| Formula | Space group | System | Functional | Electronic density of states near the Fermi level (within about 0.2 eV) [states/eV per atom] |
|---|---|---|---|---|
| BaSrRu2O6 | Amm2, No. 38 | biaxially strained by -2.4% in the (001) plane | revTPSS | 0.612 |